Simulation summary

Si4C4F [No. 164]; hybrid DFT (HSE06); computed band gap 1.63 eV